First-principles data

Si-II, -1.2% uniaxial strain parallel to [110]
functional: GFN1-xTB (tight binding)
N(E) within ~0.2 eV of E_F: 0.522 states/eV per atom
mean carrier speed at the Fermi energy: 8.138 10⁵ m/s
energy difference ΔE with respect to the unstrained lattice: 1.342 meV per atom
stress along the uniaxial loading direction (positive for tension): -1.945 GPa